- lithium hexafluoroaurate (P2_1/c): r2SCAN meta-GGA volume 12.6 Å³/atom